Calculated properties

With PBEsol, we obtain for Ru_4/GaN(10-10) (clean surface) (lowest form found, unreacted with the surface) (remark: the same calculation in r2SCAN+rVV10 missed its lab check; the intact adatom is only metastable; a larger cell may hold a lower, longer shape) a binding energy per atom relative to isolated adatoms (positive = bound) of 1.65 eV and an energy cost of splitting off one atom as an isolated adatom of 3.06 eV.
Calculations on Ni(cyclo[CCHCHCHCH])(CH2CHCH2) on the Al-terminated Ni2Al3(10-11) surface with RPBE//rev-vdW-DF2 (remark: the same calculation in rev-vdW-DF2 missed its lab check; an adsorbate's ring lies on the surface, and has nearly left its metal) yield a formation energy (reference species: Ni(s), CH4(g), H2(g)) of 8.68 eV.
Calculations on SiH3F* → SiH2F* + H* on the Ni/Si-terminated NiSi(010) surface (lattice parameters b < a < c) with rev-vdW-DF2 (remark: not checked against measurements; a bond is so stretched that an adsorbate may be little more than its pieces) yield a reaction energy E_rxn, non-interacting separate adsorbates of -0.61 eV.
Calculations on the Ga_Si substitutional defect near the Si3N4/Al0.25Ga0.75N interface, polar-face model (1.9 Å into the amorphous Si3N4 from interface 1, the metal face, (0001), of Al0.25Ga0.75N against Si3N4, at a site bonded to 4 N) with TASK (remark: one site in one model; a metastable level in HSE06; includes a wider rearrangement of the stack; involves a charge at which the stack's own anions bond to each other; the defect moves or rebonds away from this site; the same calculation in HSE06 missed its lab check) yield a (+1/0) charge transition level above the VBM of Al0.25Ga0.75N of 1.19 eV.
Calculations on interstitial O2 in an amorphous In–Ga–Zn oxide with atomic ratio In:Ga:Zn = 2:1:1 (at a site beside a void where it rests at charge 0 as a triplet O2 molecule, with O bonded to In at 2.56 Å, and O bonded to no metal) with r2SCAN (remark: a learned potential made the glass; not checked against measurements, and a related check on crystals missed; one site in one model) yield a (0/2-) level's depth below the conduction band minimum of 0.44 eV, a (0/-) level's depth below the conduction band minimum of 0.52 eV and a (-/2-) level's depth below the conduction band minimum of 0.35 eV.
Calculations on (0001) cleavage with Se replacing Ru atoms at the fracture plane in elemental ruthenium (P6_3/mmc) (3.95 Se per nm² or 1 per 4 primitive cells of the plane, neutral cell, cut between atomic planes 2.13 Å apart) with r2SCAN+rVV10 on r2SCAN geometries (remark: not checked against measurements) yield an ideal work of separation to form two relaxed surfaces of 4.64 J m-2.
Calculations on the Zr_Al–Be_Al center in wurtzite aluminium nitride (P6_3mc) (charge +1, spin 1/2, about C1 symmetry, nucleus: Al with 4 N at 1.87 to 1.89 Å, 1.88 Å from the atom with the most spin) with PBEsol on HSE06 geometries yield a ²⁷Al CQ of -3.26 MHz and a Voronoi spin population of the atom of 0.001 electrons.
With RPBE on r2SCAN geometries, we obtain for an Zn atom dissolved interstitially in amorphous Ir45Ta55 (relaxed from the largest voids, mean over sites) (remark: not checked against measurements; a learned potential made the glass) a solution energy with respect to elemental bulk Zn of 0.28 eV.
With r2SCAN on r2SCAN+rVV10 geometries, we obtain for a surface Mo atom (bonded to 10 Mo, and to Co of the adsorbate; level with the adsorbate-free surface's top heavy atom; one of 4 alike) beside the adsorbed product of the step CoCp2 → Co(C5H5)* + C5H5* on clean Mo(110) (coverage 0.89 per nm²) (remark: the product may have lower forms) an atoms-in-molecules (AIM) charge on Mo in the ground state of 0.12 e, a QTAIM charge of Mo in the presence of the core hole, including the hole's charge of -0.33 e and a max–min spread in initial-state Mo 3d5/2 chemical shifts among like atoms of 0.05 eV.
With PBEsol on r2SCAN geometries, we obtain for Pt diffusing by the vacancy mechanism in niobium subnitride (P-31m) (on Nb's site, paired with a vacancy of Nb) (remark: not checked against measurements) a solute–vacancy binding energy (positive = attractive) of 0.26 eV.
With r2SCAN+rVV10, we obtain for the reaction H(surface) + HI(g) → I(surface) + H2(g) on Si(110), with one H on each top Si atom, after replacing 2.4 H per nm² by I (1.25 nm² cell) (remark: this method missed its lab check on metals) an average reaction energy from zero to this coverage of -0.89 eV and an average reaction energy from 0.8 per nm² to this coverage of -0.89 eV.
With r2SCAN + Landauer transport, we obtain for Ag_Al substitution at the Σ3 (111)[1-10] STGB in CsCl-type RuAl (6.49 solute atoms per nm²) (remark: this method missed its lab check on pure metals' clean boundaries; may not be converged) a solute contribution to the specific grain boundary resistance of -0.67 fΩ m², an area-specific resistance of 0.838 fΩ m², a mean reflection coefficient for electrons of 53.8 % and a Landauer G/A of 0.6416 ×10¹⁵ S/m².
With rev-vdW-DF2, we obtain for a bilayer of GaSe-type GaInS2 (S-Ga-In-S from the bottom) on SnS2 sliding from AbC AbbA to AbC BccB stacking (sites lettered from the bottom, anions in capitals, strained to a common lattice) (remark: not checked against measurements) an a-axis lattice constant of 3.705 Å, a change in the potential step ΔV = V(vacuum above) − V(vacuum below) of 7.9 mV, a 2D ferroelectric polarization (half the magnitude of the out-of-plane dipole change per area on switching) of 0.035 pC/m and a peak interlayer shear stress (out of AbC AbbA stacking) of 380 MPa.
Calculations on the recoil ejection of HfCl3 from the surface of bare amorphous HfO2 plus 5.0 HCl/nm² (kick along the outward normal to the group HfCl3 as a whole with ligands that it shared with its neighbours, which has 3 Hf-O and 2 Cl-Hf bonds to the surface and whose Hf lies 2.27 Å below the highest atom, 1.19 nm² cell at 0 K) with HSE06 on r2SCAN geometries (remark: not checked against measurements; a learned potential made the glass) yield an unrelaxed removal energy of neutral HfCl3 (all atoms fixed) of 12.64 eV.
With G0W0@ωB97X-D3(BJ)//ωB97X-D3(BJ), we obtain for gaseous SiMe2Cl (name: chlorodimethylsilicon) (remark: not checked against measurements) a vertical ionization energy from occupied level 1 (counted from the HOMO, degenerate levels as one) of 8.2 eV, a vertical ionization energy from occupied level 2 (counted from the HOMO, degenerate levels as one) of 11.1 eV, a vertical ionization energy from occupied level 3 (counted from the HOMO, degenerate levels as one) of 11.8 eV, a vertical ionization energy from occupied level 4 (counted from the HOMO, degenerate levels as one) of 12.1 eV, a vertical ionization energy from occupied level 5 (counted from the HOMO, degenerate levels as one) of 12.5 eV and a vertical ionization energy from occupied level 6 (counted from the HOMO, degenerate levels as one) of 12.9 eV.
Calculations on the reaction Al(N(CH3)2)2(Cp)* → Al(N(CH3)2)2* + (Cp)* on Al/Cu-terminated θ-CuAl2(101) with RPBE//rev-vdW-DF2 (remark: the surface itself rearranges; the saddle has no imaginary mode on a rigid slab) yield an activation energy from the adsorbed reactant of 0.26 eV.